compound & space group & case & functional & remark & result \\
\hline
quartz (silica) & No. 154 & substitutional S on the O site next to substitutional B on the Si site, charge 0, C1 symmetry, local vibrational mode: the highest of 4, mainly a stretch of O-B & HSE06 at r²SCAN's lattice & its lab check passed, but had no case like this & harmonic wavenumber 1354 cm-1 \\
hydroxylated monoclinic HfO2(-111), with 2.3 terminal OH and 2.3 bridging OH per nm² & - & band of the torsion of OH bonded to Hf (one mode per cell) at the reacting site before the step O-H* + HfCl4 → O-HfCl3* + HCl, 1.3 nm² cell & rev-vdW-DF2 & such values missed their lab check in r2SCAN+rVV10 & harmonic wavenumber 519 cm-1 \\
clean Si(001)-2×1 & - & band of the rock of SiH2 bonded to C and Ge (mixed with the rock of CH3 bonded to Si; one mode per cell) at the reacting site after the step SiH3CH3(g) → SiH2CH3* + H* (at neighbouring atoms of two dimers in one row (bare Ge and bare Ge)), 2.4 nm² cell & r²SCAN+rVV10 & the product may have lower forms & harmonic wavenumber 449 cm-1; harmonic wavenumber with D in place of H 335 cm-1 \\
alpha-Al2O3 & R-3c & Ca on Al's site next to interstitial H, charge +1, C1 symmetry, local vibrational mode: the 3rd highest of 3, a bend or wag of H across its bond to O & RPBE at r²SCAN's lattice & - & harmonic wavenumber 1018 cm-1 \\